Simulation summary

Within optB86b-vdW on r²SCAN geometries, vacancy-assisted potassium migration in ruthenium [P6$_3$/mmc, no. 194] (on Ru's site, paired with a vacancy of Ru) (remark: the same calculation in r2SCAN missed its lab check on differences between solutes) is found to have an activation energy of diffusion with equilibrium vacancies of 4.02 eV and an activation energy of diffusion at a fixed vacancy concentration of 1.08 eV. Within LDA, layered hexagonal (held flat) GaN with In on 8.33% of the cation sites (clamped to the wurtzite phase's (0001) plane at -1% biaxial strain, one quasi-random Ga44In4N48 cell) (remark: not checked against measurements) is found to have a lattice constant a of 3.150 Å and a lattice constant c of 5.228 Å. bulk SiGe (F-43m) in which O substitutes for 6.25% of the Si (N_O = 1.5×10²¹ cm⁻³) (ordered alloy, periodic array of neutral dopants, at the undoped r2SCAN lattice, site symmetry mm2, no spin-orbit coupling) was studied in LAK on r²SCAN geometries (remark: not checked against measurements; the host is distorted throughout the cell; another form is close in energy, and other methods may prefer it; one dopant per cell can't show mixed charge states), where its number of free carriers per dopant in the host's bands equals 0.00. Within DD-PBE0 on HSE06 geometries, the V$_\text{O}$-Ca$_\text{Ga}$ associate in beta-gallium oxide [C2/m, no. 12] (charge +3, spin 1, on the Ga site with 4 O at a mean 1.84 Å and the O site with 3 Ga at a mean 1.91 Å, about C1 symmetry, nucleus: Ga with 4 O at 1.82 to 1.86 Å, 3.38 Å from the atom with the most spin) is found to have a net spin on the atom (in its Voronoi cell) of -0.002 electrons. Within r2SCAN, the Sn$_\text{Y}$ defect in cubic yttrium oxide [Ia$\bar{3}$, no. 206] (on the Y site with 6 O neighbours at a mean 2.28 Å, net spin 0 μB at charge +1 and 1 μB at charge 0) (remark: one charge is never the lowest (negative U); this method missed its lab check) is found to have a transition level above valence band (+1/0) of 3.72 eV and a transition level below conduction band (+1/0) of 0.95 eV. BaZrO$_3$ in the perovskite structure with 1 Sc and 1 F substituting for Zr and O, respectively, per 8 f.u. (lowest arrangement found, stress-free, space group Pm, pseudocubic axes a ≤ b ≤ c) was studied in PBEsol (remark: not checked against measurements; its symmetry isn't settled; includes local shifts around the defects), where its mean polar displacement of Zr along a equals 0.001 Å, its mean polar displacement of Zr along b equals 0.025 Å and its mean polar displacement of Zr along c equals 0.000 Å. Within r²SCAN ΔSCF on r²SCAN+rVV10 geometries, an F atom (in C2F3O2; bonded to C; one of 3 alike) of the adsorbed product of the step OH* + CF3COOH → O2CCF3* + H2O on hydroxylated bixbyite In2O3(111), with 3.4 bridging OH per nm² (coverage 0.56 per nm²) (remark: not checked against measurements; the product may have lower forms) is found to have a core-level F 1s binding-energy shift (relative to F bonded to C in gaseous CF3COOH) of -1.63 eV, an initial-state part of the F 1s shift (relative to F bonded to C in gaseous CF3COOH) of -0.63 eV and a final-state (screening) part of the F 1s shift (relative to F bonded to C in gaseous CF3COOH) of -1.00 eV. The Rh$_\text{Ti}$ defect in tetragonal strontium titanate [I4/mcm, no. 140] (net spin 2 μB at charge +1 and 1 μB at charge 0) was studied in HSE06 + one-dimensional multiphonon theory (remark: the carrier changes its orbital on the way; depends on the cell's size; may include a distortion of the host itself; from an extrapolated curve; other routes probably dominate; such values missed their lab check badly, and real capture can be far faster), where its direct multiphonon capture cross-section at 300 K (electron capture at charge +1) equals 4.3e-22 cm², its direct multiphonon capture cross-section at 150 K (electron capture at charge +1) equals 1.5e-22 cm², its direct multiphonon capture cross-section at 450 K (electron capture at charge +1) equals 1.8e-21 cm², its direct multiphonon capture coefficient at 300 K (electron capture at charge +1) equals 4.9e-15 cm³/s and its activation energy of the capture cross-section near 300 K (electron capture at charge +1) equals 0.07 eV. Within harmonic transition-state theory on optB88-vdW//rev-vdW-DF2, AlH$_2$Cl* → AlHCl* + H* on Al/Ru-terminated RuAl(110) (remark: the same calculation in rev-vdW-DF2 missed its lab check on barriers) is found to have a log10 of the forward rate constant in s⁻¹ (200 °C) of 12.4, a log10 of the forward rate constant in s⁻¹ (300 °C) of 12.6, a log10 of the forward rate constant in s⁻¹ (400 °C) of 12.7 and a log10 of the reaction probability per collision from the gas (300 °C) of 0.0. Within PBEsol on HSE06 geometries, a regular Si-Si bond with added 2 H (charge 0; 1.2 Å into the amorphous SiO2 from the interface; nearest its centre are Si at 1.2 Å, H at 1.3 Å and O at 1.5 Å) in a stack of SiO$_2$/Si(001) (remark: atoms' shifts narrowly missed their lab check; one small model of the interface) is found to have an initial-state O 1s binding-energy shift caused by the defect (one atom 4.0 Å from the defect's centre) of 0.04 eV, an initial-state Si 2p binding-energy shift caused by the defect (one atom 4.1 Å from the defect's centre) of -0.10 eV, an initial-state O 1s binding-energy shift caused by the defect (one atom 4.2 Å from the defect's centre) of 0.03 eV, an initial-state O 1s binding-energy shift caused by the defect (one atom 4.7 Å from the defect's centre) of 0.09 eV, an initial-state Si 2p binding-energy shift caused by the defect (one atom 4.7 Å from the defect's centre) of 0.02 eV and an initial-state Si 2p binding-energy shift caused by the defect (one atom 4.9 Å from the defect's centre) of 0.11 eV. Within HSEsol, C on As's site next to Ga on As's site in zinc-blende GaAs [F-43m] (in its lowest form at each charge) (remark: the spin is unsure) is found to have a lowest principal value of the elastic dipole (positive if it expands the crystal) (charge +1, Fermi level at the valence band top) of -11.5 eV, a middle principal value of the elastic dipole (positive if it expands the crystal) (charge +1, Fermi level at the valence band top) of -10.3 eV and a highest principal value of the elastic dipole (positive if it expands the crystal) (charge +1, Fermi level at the valence band top) of -1.0 eV. the gas-phase dissociative electron attachment e⁻ + WCl5(NiPr2) → WCl4(NiPr2)⁻ + Cl was studied in B2GP-PLYP-D3(BJ)//ωB97X-D3(BJ) (remark: not checked against measurements), where its thermochemical threshold energy at 0 K equals -0.41 eV. The Pt$_\text{C}$ defect in ditungsten carbide [P$\bar{3}$1m, no. 162] (the lowest of the inequivalent sites, rich limits set by the pure elements or spontaneous vacancies, ignoring other compounds) was studied in optB86b-vdW on r²SCAN geometries (remark: not checked against measurements), where its solution energy (W-rich, Pt from bulk Pt) equals 4.54 eV and its solution energy (C-rich, Pt from bulk Pt) equals 4.69 eV. Within optB88-vdW//rev-vdW-DF2, the reaction SiH$_3$Cl* → SiH$_2$Cl* + H* on Ni-terminated δ-Ni$_2$Si(100) (axes b < a < c) precovered with 5.7 CO per nm² (1.05 nm² cell) (remark: not checked against measurements; the layer rearranges into a higher form than its reference, and a lower one may exist; it may split as it lands) is found to have a reaction energy (each species adsorbed separately) of 0.01 eV. Within r2SCAN, vacancy-assisted tantalum migration in tungsten [Pm$\bar{3}$n, no. 223] (on W's site, paired with a vacancy of W) is found to have a Bader charge of Ta (at the transition state) of 0.73 e, a magnetic moment of Ta (at the transition state) of 0 μB, a relaxation volume (at the transition state) of -4.0 Å³ and a shortest Ta-W distance (at the transition state) of 2.54 Å. interstitial O in amorphous In-Ga-Zn oxide (In:Ga:Zn = 10:1:1) was studied in HISS (remark: a learned potential made the glass; not checked against measurements, and a related check on crystals missed), where its standard deviation over sites of the transition level (0/-2) equals 0.19 eV and its standard deviation over sites of the transition level above valence band (0/-2) equals 0.18 eV.